First-principles data

compound; symmetry; case; functional; lowest zone-centre optic mode frequency (negative when imaginary) [1/cm]
Nb2C (diniobium carbide); #164; uniaxial strain ε = -3.6% along [0001]; HSE06 hybrid DFT; 169.7
SiAsS; #2; uniaxial strain ε = +2.4% along [100]; rev-vdW-DF2; 105.5